Calculated properties

Within r2SCAN+D3(BJ), Ga<sub>4</sub>PAs<sub>3</sub> (space group Pmm2, No. 25) is found to have an atomic volume of 21.8 Å³ per atom.

Within r2SCAN, Al<sub>3</sub>GaN<sub>2</sub>As<sub>2</sub> (space group Amm2, No. 38) is found to have an atomic volume of 15.8 Å³ per atom.

intermetallic Pt<sub>2</sub>AgGa (space group I4/mmm, No. 139) was studied in r2SCAN, where its atomic volume equals 15.3 Å³ per atom.

Within HSE06, intermetallic InSn (space group P4/mmm, No. 123) (-2% [100] uniaxial strain) (remark: doubtful: the k-mesh, or the interpolation on it, may be too coarse) is found to have an atomic volume of 26.8 Å³ per atom.